Calculated properties

According to PBEsol, SrAs₂O₆ (C2/m, No. 12) has a ΔH_f of -1.70 eV atom⁻¹.
According to r2SCAN, Y₃AsS₂ (P3̄m1, No. 164) has a room-temperature resistivity of 26.3 μΩ·cm.
According to r2SCAN, Mn₂SnO₄ (Cmmm, No. 65) (remark: without LO-TO splitting) has a highest optical phonon frequency at Γ of 567 cm-1.
At the PBEsol level, Ba2FeSbO6 (Fm-3m) (remark: not the ground state) shows a magnetic moment of 0.50 μB per atom.
At the r2SCAN level, ordered Cd₀.₅Hg₀.₅S (I4̄2d, No. 122) (remark: doubtful) shows a low-frequency dielectric constant of 14.8.
At the LDA level, V₃Mo₂ (R3̄m, No. 166) (-2.25% [0001] uniaxial strain) shows a volume of 13.4 Å3/atom.
At the r2SCAN level, CaRh₃SnGe (P6̄m2, No. 187) (remark: doubtful) shows a mean density of states in a window of roughly ±0.2 eV centred on E_F of 0.314 states/eV per atom.
According to r2SCAN, Cu2HgSnTe4 (I-42m) (+2.25% biaxial strain in the (001) plane) has a strain energy of 5.013 meV atom⁻¹ and an average in-plane stress (tensile positive) of 1.149 GPa.
According to HSE06, LuZr₃In₂ (P3̄m1, No. 164) has a ΔH_f of -0.29 eV atom⁻¹.
According to MACE-MPA-0 (machine-learned potential), Hg4ZnSSe4 (R3m) has a lowest zone-centre optic mode frequency (negative when imaginary) of 17.64 cm-1.
At the ωB97X level, FrYSe₂ (R3̄m, No. 166) (-1.6% [112̄0] uniaxial strain) shows a calculated energy gap of 7.03 eV.
According to r2SCAN, ordered In₀.₄Ga₀.₄Al₀.₂As₀.₆P₀.₄ (Cm, No. 8) has a ΔH_f of -0.46 eV atom⁻¹.
According to HSE06, MgCdIn (F-43m) has a calculated energy gap of 0.00 eV.
According to r2SCAN, YCoAl₂ (Cmcm, No. 63) (+1% [100] uniaxial strain) (remark: without LO-TO splitting) has a highest optical phonon frequency at Γ of 358 cm-1.
At the r2SCAN+rVV10+SOC level, KInS (P2₁/m, No. 11) shows a hole conductivity effective mass (directional harmonic mean) of 0.461 m₀.
At the r2SCAN level, Na₂CdGeSe₄ (I4̄2m, No. 121) shows a direction-averaged optical dielectric constant of 5.872 and a mean long-wavelength refractive index of 2.423.
At the SevenNet-0 (machine-learned potential) level, ZrNbAlC (P6̄m2, No. 187) shows a Debye temperature Θ_D from the average sound velocity of 388.1 K.
According to PET-OMat-S (machine-learned potential), NbTi₂C₂N (Amm2, No. 38) has a bulk modulus of 233 GPa.
According to r2SCAN, ZnCN2 (R-3m) has a calculated smallest direct gap of 3.778 eV.
At the r2SCAN level, Sc4CuPd3 (P4/mmm) shows a room-temperature resistivity of 15.5 μΩ·cm.
At the MGGAC level, Ge₂BiSbS₅ (Cm, No. 8) shows an electron effective mass m* of 0.33 m₀.
At the r2SCAN+SOC level, BaCaBiF (P4/nmm, No. 129) shows a volume of 30.5 Å3/atom.
At the HSE06 level, ordered GaAs₀.₈Sb₀.₂ (I4̄m2, No. 119) shows a calculated energy gap of 0.92 eV.
According to r2SCAN, η-AuSn4 (Ccce) (+1.6% uniaxial strain along [100], other dimensions held) has a calculated energy gap of 0.00 eV.
At the r2SCAN level, TiPdSn (F4̄3m, No. 216) (same cell size and shape as HfPdSn) shows an average nearest-neighbor distance of 2.736 Å and an average nearest-neighbor distance at the 4-coordinate Ti site of 2.736 Å.
According to r2SCAN+SOC, MgYZnGe₂ (P3m1, No. 156) has a mean density of states in a window of roughly ±0.2 eV centred on E_F of 0.403 states/eV per atom.
At the r2SCAN+SOC level, ordered BSi₁.₅Ge₀.₅P (C2, No. 5) (remark: doubtful: it includes the strain energy of another functional's geometry) shows a mixing enthalpy with respect to I4̄2d BSi₂P and I4̄2d BGe₂P of 1.481 meV atom⁻¹.
According to r2SCAN, BaMgO₂ (P4/nmm, No. 129) has an electron effective mass m* of 0.52 m₀.
According to MACE-MPA-0 (machine-learned potential), CoPtNiAl₃ (P4mm, No. 99) has a single-crystal elastic constant C44 of 101.1 GPa, a polycrystalline Poisson's ratio ν (Hill average) of 0.353, an aggregate compressional wave velocity V_P of 5.604 km s⁻¹, a polycrystalline transverse sound velocity of 2.673 km s⁻¹ and a Debye temperature Θ_D from the average sound velocity of 383.6 K.
According to HSE06, NbMoPd (P4/nmm, No. 129) ((001)-plane biaxial strain: -1%) has a volume of 15.9 Å3/atom.
According to HSE06, CoPt₃Si₈ (Pm3̄m, No. 221) has a mean density of states in a window of roughly ±0.4 eV centred on E_F of 0.135 states/eV per atom, a G_H of 39.72 GPa, an isotropic Young's modulus in the Voigt–Reuss–Hill (VRH) scheme of 111.0 GPa, a frequency of the highest optical mode at Γ in the computed cell of 439.0 cm-1, a mixing enthalpy with respect to Fm3̄m CoSi₂ and Fm3̄m PtSi₂ of -15.49 meV atom⁻¹ and a polycrystalline Poisson's ratio ν (Hill average) of 0.397.
According to DD-RSH-CAM, RbAgI2O6 (Pm) (on the lattice of RbKI2O6) has a calculated smallest direct gap of 4.302 eV.